Simulation summary

We ran HSE06 hybrid DFT on substitutional C on the O site adjacent to substitutional N on the O site in m-ZrO2 (charge +2, spin 1/2, on the O site with 3 Zr at a mean 2.09 Å and the O site with 3 Zr at a mean 2.09 Å, about C1 symmetry, nucleus: O with 4 Zr at 2.09 to 2.32 Å, 4.09 Å from the atom with the most spin) and found that its net p spin on the atom (in its PAW sphere) is 0.011 electrons. When substitutional Si on the B site adjacent to the B vacancy in zinc-blende BN (charge +1, spin 3/2, about Cs symmetry, nucleus: N with 2 B at 1.52 Å and 1 Si at 1.65 Å, 2.6 Å from the atom with the most spin) is calculated with HSE06 hybrid DFT, the net p spin on the atom (in its PAW sphere) is 0.222 electrons. We ran HSE06 hybrid DFT on substitutional C on the O site adjacent to substitutional Mg on the Hf site in m-HfO2 (charge +1, spin 1/2, on the O site with 3 Hf at a mean 2.08 Å, about C1 symmetry, nucleus: O with 1 C at 1.43 Å, 2 Hf at 2.19 to 2.21 Å and 1 Mg at 2.46 Å, 1.43 Å from the atom with the most spin) and found that its net p spin on the atom (in its PAW sphere) is 0.069 electrons. When substitutional Mg on the Al site adjacent to the O vacancy in theta-Al2O3 (charge 0, spin 1/2, on the O site with 3 Al at a mean 1.83 Å and the Al site with 6 O at a mean 1.93 Å, about C1 symmetry, nucleus: O with 4 Al at 1.78 to 1.99 Å, 1.78 Å from the atom with the most spin) is calculated with HSE06 hybrid DFT (remark: this charge is never the stable one), the net p spin on the atom (in its PAW sphere) is 0.015 electrons. We ran HSE06 hybrid DFT on substitutional Mg on the Si site adjacent to interstitial K in quartz (SiO2) in P3_221 (charge 0, spin 1/2, about C1 symmetry, nucleus: O with 2 Si at 1.64 to 1.66 Å and 1 K at 2.77 Å, 5.01 Å from the atom with the most spin) (remark: HSE06, which gave the structure, may spread the hole too far) and found that its net p spin on the atom (in its PAW sphere) is 0.008 electrons. When substitutional Ag on the Ge site in tetragonal GeO2 (charge -1, spin 1, about D2h symmetry, nucleus: O with 2 Ge at 1.82 Å and 1 Ag at 2.04 Å, 2.04 Å from the atom with the most spin, mean of 2 alike) is calculated with HSE06 hybrid DFT, the net p spin on the atom (in its PAW sphere) is 0.114 electrons. When substitutional Al on the Si site adjacent to substitutional Al on the Si site in hafnon (HfSiO4) (charge -1, spin 1/2, about Cs symmetry, nucleus: O with 1 Al at 1.81 Å and 2 Hf at 2.19 to 2.33 Å, with the most spin) is calculated with HSE06 hybrid DFT (remark: this charge is never the stable one), the net p spin on the atom (in its PAW sphere) is 0.648 electrons. We ran HSE06 hybrid DFT on substitutional Si on the Y site adjacent to the O vacancy in cubic Y2O3 in Ia-3 (charge 0, spin 1/2, on the Y site with 6 O at a mean 2.28 Å, about C1 symmetry, nucleus: O with 3 Y at 2.17 to 2.20 Å, 3.36 Å from the atom with the most spin) (remark: this charge is never the stable one) and found that its net p spin on the atom (in its PAW sphere) is 0.007 electrons. We ran HSE06 hybrid DFT on substitutional C on the O site in tetragonal rutile SnO2 (charge +3, spin 1/2, about C1 symmetry, nucleus: O with 3 Sn at 2.03 to 2.12 Å, 2.75 Å from the atom with the most spin) (remark: this charge is never the stable one; a lower, rearranged state exists) and found that its net p spin on the atom (in its PAW sphere) is 0.046 electrons. When substitutional Mn on the Ti site in rutile (TiO2) (charge -2, spin 5/2, about D2h symmetry, nucleus: O with 2 Ti at 1.86 to 1.87 Å and 1 Mn at 2.07 Å, 2.07 Å from the atom with the most spin, mean of 2 alike) is calculated with HSE06 hybrid DFT, the net p spin on the atom (in its PAW sphere) is -0.010 electrons. When substitutional Pt on the Ti site in tetragonal SrTiO3 in I4/mcm (charge +1, spin 1/2, about C1 symmetry, nucleus: O with 1 Pt at 1.93 Å, 1 Ti at 2.07 Å and 2 Sr at 2.65 to 2.68 Å, 1.93 Å from the atom with the most spin) is calculated with HSE06 hybrid DFT (remark: some of the distortion may be the host's own), the net p spin on the atom (in its PAW sphere) is 0.119 electrons. When substitutional Y on the Al site adjacent to the Al vacancy in wurtzite AlN (charge -2, spin 1/2, about Cs symmetry, nucleus: N with 4 Al at 1.87 to 2.23 Å, 2.82 Å from the atom with the most spin) is calculated with HSE06 hybrid DFT, the net p spin on the atom (in its PAW sphere) is 0.042 electrons.